Computed values

compound, system, functional, remark, result
B2H6 adsorbed on α-cristobalite SiO2(101) with 2.4 –OSi(CH3)3 and 2.4 –OH per nm², "coverage 0.61 per nm², intact", r2SCAN+rVV10, one of several forms of this termination, shortest nonbonded distance from adsorbate H to surface H 2.14 Å; largest change in B-H bond length on adsorption 0.008 Å
C2H6 adsorbed on Si(111)-(1×1)-H with monolayer H termination of the top Si atoms, "coverage 0.87 per nm², intact", r2SCAN+rVV10, -, shortest nonbonded distance from adsorbate H to surface H 2.50 Å; largest change in C-H bond length on adsorption 0.001 Å; largest change in C-C bond length on adsorption 0.000 Å